Computed values

| compound | symmetry | functional | result |
|---|---|---|---|
| RbLiPbO3 | P21/m | r2SCAN | m*_DOS (electrons) 0.47 mₑ; effective density of states for electrons at T = 300 K 8.1e+18 cm^-3; spacing of the two lowest CBs 1.52 eV; hole mass 5.4 mₑ; m_dh* 7.8 mₑ; hole effective density of states (Nv) at 300 K 5.4e+20 cm^-3 |
| Al2SeS2 | C2/m | r²SCAN with spin–orbit coupling | spin splitting ΔE_VB 0.00 meV; k-linear spin-splitting coefficient of the valence band 0.00 eV Å; energy separation of the spin-split conduction bands 0.00 meV; conduction-band spin-splitting coefficient α 0.00 eV Å |